Simulation summary

compound & space group & theory & result & experiment \\
\hline
tetragonal Sr$_{4}$Sb$_{2}$Se & I$\bar{4}$2d & r2SCAN+rVV10 & electron effective mass in the lightest direction 0.20 m₀; m*$_{e}$ along the heaviest axis 1.23 m₀; DOS effective mass of electrons m$_{de}$ 0.57 m₀; CB to CB+1 separation ΔE at the CBM k-point 0.26 eV; smallest splitting between the lowest and next conduction bands near the conduction band minimum 0.17 eV; energy of the lowest opposite-spin conduction state above the conduction band minimum 0.00 eV & - \\
MgSeO4 & Cmcm & r²SCAN & electron effective mass in the lightest direction 0.41 m₀; m*$_{e}$ along the heaviest axis 0.63 m₀; CB to CB+1 separation ΔE at the CBM k-point 1.46 eV; smallest splitting between the lowest and next conduction bands near the conduction band minimum 1.33 eV; energy of the lowest opposite-spin conduction state above the conduction band minimum 0.00 eV; smallest principal effective mass of holes 1.19 m₀ & - \\
monoclinic SnScS$_{3}$ & C2/m & r²SCAN & electron effective mass in the lightest direction 0.41 m₀; m*$_{e}$ along the heaviest axis 2.14 m₀; CB to CB+1 separation ΔE at the CBM k-point 1.55 eV; smallest splitting between the lowest and next conduction bands near the conduction band minimum 1.40 eV; energy of the lowest opposite-spin conduction state above the conduction band minimum 0.00 eV; smallest principal effective mass of holes 0.39 m₀ & - \\
orthorhombic GaZn$_{2}$GeI$_{3}$ & Pmm2 & r²SCAN & electron effective mass in the lightest direction 0.17 m₀; m*$_{e}$ along the heaviest axis 0.30 m₀; DOS effective mass of electrons m$_{de}$ 0.20 m₀; CB to CB+1 separation ΔE at the CBM k-point 0.94 eV; smallest splitting between the lowest and next conduction bands near the conduction band minimum 0.82 eV; energy of the lowest opposite-spin conduction state above the conduction band minimum 0.00 eV & - \\
BiScO3 & R3c & r2SCAN+rVV10 & electron effective mass in the lightest direction 0.58 m₀; m*$_{e}$ along the heaviest axis 0.76 m₀; CB to CB+1 separation ΔE at the CBM k-point 1.05 eV; smallest splitting between the lowest and next conduction bands near the conduction band minimum 0.83 eV; energy of the lowest opposite-spin conduction state above the conduction band minimum 0.00 eV; smallest principal effective mass of holes 2.71 m₀ & - \\
rhombohedral AlSi$_{4}$C$_{4}$N & R3m & r2SCAN+rVV10 & electron effective mass in the lightest direction 0.32 m₀; m*$_{e}$ along the heaviest axis 9.45 m₀; CB to CB+1 separation ΔE at the CBM k-point 0.95 eV; smallest splitting between the lowest and next conduction bands near the conduction band minimum 0.85 eV; energy of the lowest opposite-spin conduction state above the conduction band minimum 0.00 eV; smallest principal effective mass of holes 0.85 m₀ & - \\
orthorhombic Sb2Se3 & Pnma & r2SCAN+rVV10 & electron effective mass in the lightest direction 0.16 m₀; m*$_{e}$ along the heaviest axis 6.45 m₀; CB to CB+1 separation ΔE at the CBM k-point 0.07 eV; smallest splitting between the lowest and next conduction bands near the conduction band minimum 0.00 eV; energy of the lowest opposite-spin conduction state above the conduction band minimum 0.00 eV; smallest principal effective mass of holes 0.54 m₀ & electron mass = 2.2 m_e \\
tetragonal ZrNb$_{2}$WO$_{20}$As$_{4}$ & P4 & r2SCAN+rVV10 & electron effective mass in the lightest direction 1.58 m₀; m*$_{e}$ along the heaviest axis 10 m₀; CB to CB+1 separation ΔE at the CBM k-point 0.63 eV; smallest splitting between the lowest and next conduction bands near the conduction band minimum 0.51 eV; energy of the lowest opposite-spin conduction state above the conduction band minimum 0.00 eV; smallest principal effective mass of holes 0.21 m₀ & - \\
rhombohedral PtPd$_{3}$Tl$_{2}$Se$_{6}$ & R$\bar{3}$m & r²SCAN & electron effective mass in the lightest direction 0.38 m₀; m*$_{e}$ along the heaviest axis 0.59 m₀; CB to CB+1 separation ΔE at the CBM k-point 0.39 eV; smallest splitting between the lowest and next conduction bands near the conduction band minimum 0.30 eV; energy of the lowest opposite-spin conduction state above the conduction band minimum 0.00 eV; smallest principal effective mass of holes 0.47 m₀ & - \\
cubic Pt$_{3}$Ba$_{4}$Si$_{16}$P$_{4}$ & P$\bar{4}$3n & r2SCAN+rVV10 & electron effective mass in the lightest direction 0.91 m₀; m*$_{e}$ along the heaviest axis 0.91 m₀; CB to CB+1 separation ΔE at the CBM k-point 0.30 eV; smallest splitting between the lowest and next conduction bands near the conduction band minimum 0.00 eV; energy of the lowest opposite-spin conduction state above the conduction band minimum 0.00 eV; smallest principal effective mass of holes 0.91 m₀ & - \\
orthorhombic InSr$_{3}$As$_{3}$ & Pnma & r2SCAN+rVV10 & electron effective mass in the lightest direction 0.14 m₀; m*$_{e}$ along the heaviest axis 2.65 m₀; DOS effective mass of electrons m$_{de}$ 0.61 m₀; CB to CB+1 separation ΔE at the CBM k-point 0.03 eV; smallest splitting between the lowest and next conduction bands near the conduction band minimum 0.00 eV; energy of the lowest opposite-spin conduction state above the conduction band minimum 0.00 eV & - \\
trigonal HfPd$_{2}$S$_{6}$ & P$\bar{3}$m1 & r2SCAN+rVV10 & electron effective mass in the lightest direction 0.46 m₀; m*$_{e}$ along the heaviest axis 3.48 m₀; CB to CB+1 separation ΔE at the CBM k-point 0.62 eV; smallest splitting between the lowest and next conduction bands near the conduction band minimum 0.37 eV; energy of the lowest opposite-spin conduction state above the conduction band minimum 0.00 eV; smallest principal effective mass of holes 1.30 m₀ & - \\
ZrNH & F-43m & r²SCAN & electron effective mass in the lightest direction 0.56 m₀; m*$_{e}$ along the heaviest axis 0.56 m₀; CB to CB+1 separation ΔE at the CBM k-point 1.53 eV; smallest splitting between the lowest and next conduction bands near the conduction band minimum 1.27 eV; energy of the lowest opposite-spin conduction state above the conduction band minimum 0.00 eV; smallest principal effective mass of holes 0.93 m₀ & - \\
rhombohedral ordered Ge$_{0.5}$Si$_{0.5}$As & R3m & r2SCAN+rVV10 & electron effective mass in the lightest direction 0.25 m₀; m*$_{e}$ along the heaviest axis 0.38 m₀; CB to CB+1 separation ΔE at the CBM k-point 0.76 eV; smallest splitting between the lowest and next conduction bands near the conduction band minimum 0.59 eV; energy of the lowest opposite-spin conduction state above the conduction band minimum 0.00 eV; smallest principal effective mass of holes 0.11 m₀ & - \\
orthorhombic In$_{2}$ZnAs$_{2}$Br$_{2}$ & Pmn2$_{1}$ & r²SCAN & electron effective mass in the lightest direction 0.09 m₀; m*$_{e}$ along the heaviest axis 0.42 m₀; DOS effective mass of electrons m$_{de}$ 0.17 m₀; CB to CB+1 separation ΔE at the CBM k-point 1.33 eV; smallest splitting between the lowest and next conduction bands near the conduction band minimum 1.20 eV; energy of the lowest opposite-spin conduction state above the conduction band minimum 0.00 eV & - \\
trigonal Sn$_{3}$AgPt$_{2}$Th$_{2}$Tm & P3m1 & r²SCAN & electron effective mass in the lightest direction 0.42 m₀; m*$_{e}$ along the heaviest axis 0.50 m₀; CB to CB+1 separation ΔE at the CBM k-point 0.60 eV; smallest splitting between the lowest and next conduction bands near the conduction band minimum 0.47 eV; energy of the lowest opposite-spin conduction state above the conduction band minimum 0.00 eV; smallest principal effective mass of holes 0.32 m₀ & - \\